Calculated properties

rhodium (Rh) (space group #225), indium atoms randomly occupying rhodium lattice sites, concentration of 12.0 per 100 host sites
functional: PBEsol
minimum interatomic distance r_min for In-In pairs: 2.77 Å
d_min(In–Rh): 2.64 Å
minimum interatomic distance r_min for Rh-Rh pairs: 2.58 Å